Simulation summary

Pt4Cu3Al [No. 12], (100) face, 9.9 Å film / HSE06 hybrid DFT (remark: doubtful: it includes the strain energy of another functional's geometry) / surface energy σ: 1.83 J/m2
Ni4Au2Sn7, (001) film, about 8 Å thick (on the ordered crystal's own axes), with Pb for the outermost Sn / DFT-LDA / electronic DOS in a window of about ±0.2 eV centered on the Fermi energy: 0.635 states/eV per atom